Simulation summary

crystal; system; method; remark; ΔE_stack vs. AbC AbC [meV per unit cell]; distance from the top atomic plane of the lower layer to the bottom atomic plane of the upper layer [Å]
parallel bilayer of PtSe2 on ZrS2 in AbC CaB stacking; sites lettered from the bottom, anions in capitals, strained to a common lattice; rev-vdW-DF2; "not checked against measurements; sensitive to the choice of valence shells"; 90.50; 3.566